Computed values

compound	space group	theory	result
tetragonal Li₂CaAl₂O₂N₂	P4₂/m	HSE06 hybrid DFT	calculated min. direct gap 5.17 eV; mass per unit volume 2.93 g/cm³; energy relative to competing phases 38 meV atom⁻¹
orthorhombic Mg₂ZnO₃	Immm	r2SCAN+rVV10	calculated min. direct gap 4.40 eV
orthorhombic KBaSrLaTi₄O₁₂	Amm2	HSE06 hybrid DFT	calculated min. direct gap 3.49 eV; mass per unit volume 5.38 g/cm³
tetragonal Zn₄GeTe₅	I-4	HSE06 hybrid DFT	calculated min. direct gap 1.98 eV